Simulation summary

amorphous InGaZnO$_{4}$ generated with a cooling rate of 270 K/ps, O atom (bonded to 3 In; 2.25 Å from the defect) at an O vacancy (charge +2; the missing O was bonded to 3 In and 1 Ga; nearest metals In at 2.0 Å, In at 2.2 Å, Ga at 2.8 Å, In at 2.8 Å and In at 3.5 Å) by HSE06 on r2SCAN geometries (remark: such values missed their lab check; a learned potential made the glass; the structure isn't a minimum in HSE06; includes a lasting rearrangement of the glass) → quadrupole coupling C_Q of ¹⁷O 5.97 MHz